Computed values

diffusion of the O vacancy along the Σ3 (112)[1-10] symmetric tilt grain boundary in rock-salt MgO, charge state q = 0 by DFT-HSE06 (remark: the same calculation in r2SCAN missed its lab check; not relaxed in its magnetic state) -> segregation energy referenced to the identical defect in bulk MgO (negative values favor segregation) -0.77 eV